DFT results

Within r²SCAN, TiPtSi (space group F-43m) is found to have a B_0 of 180 GPa.
Within LDA, Sn₂SiC₃ (space group Imm2) is found to have a B_0 of 160 GPa.
Within PET-OMAD-S (machine-learned potential), Sr3SeTe2 (space group P-3m1) is found to have a B_0 of 37 GPa.
TaPt₂SSe₅ (space group P3m1) was studied in HSE06+D3(BJ), where its B_0 equals 59 GPa.
Within PBEsol, Ti2Nb2CN3 (space group Amm2) is found to have a B_0 of 285 GPa.
Ta2GeSi3 (space group C2) was studied in PBEsol, where its B_0 equals 178 GPa.
Mo₃Ni (space group Pm-3n) was studied in MACE-MPA-0 (machine-learned potential), where its B_0 equals 279 GPa.
Within MACE-MPA-0 (machine-learned potential), La₃SnO (space group Imm2) is found to have a B_0 of 46 GPa.
Zr2AgIn (space group P4/mmm) was studied in PBEsol, where its B_0 equals 111 GPa.
Within MACE-MPA-0 (machine-learned potential), LiAg₅In₂Al₄Se₁₂ (space group I-4) is found to have a B_0 of 44 GPa.
Within HISS, Cs₄Ca₂MgZnAs₄ (space group I-42m) is found to have a B_0 of 22 GPa.
Within PET-MAD-S 1.6 (machine-learned potential), Ag6TaNbS8 (space group P-4m2) is found to have a B_0 of 22 GPa.
Within PBEsol, Ag₂Al₂S₃Se (space group C2) is found to have a B_0 of 70 GPa.
Pd₃In₂Ge (space group P6/mmm) was studied in PBEsol, where its B_0 equals 119 GPa.
PbLa₂SnO₆ (space group R3) was studied in MACE-MPA-0 (machine-learned potential), where its B_0 equals 101 GPa.
Within PET-OMAD-S (machine-learned potential), In₂BP₃ (space group I-4m2) is found to have a B_0 of 85 GPa.
Within EAM (force field), ZrTiFeAl₃ (space group R3m) (remark: doubtful: it relaxed to a cell whose proportions differ from the given one's by over 8%) is found to have a B_0 of 115 GPa.
Ga₄PAs₃ (space group I-42m) was studied in r²SCAN, where its B_0 equals 76 GPa.
Within HSE06, BaIr₂Sb₂ (space group I4/mmm) is found to have a B_0 of 76 GPa.
Within GFN1-xTB (tight binding), Ga₅AlP₄As₂ (space group P3m1) is found to have a B_0 of 58 GPa.
Within SevenNet-0 (machine-learned potential), AgInSTe (space group I2₁2₁2₁) is found to have a B_0 of 38 GPa.
LiTeO₃F (space group C2/m) was studied in HSE06+D3(BJ), where its B_0 equals 21 GPa.
Within PET-OMAD-S (machine-learned potential), Ba₂STe (space group R-3m) is found to have a B_0 of 37 GPa.
Within PET-OMAD-S (machine-learned potential), Hf₂Ta₃NbC₄ (space group C2) is found to have a B_0 of 214 GPa.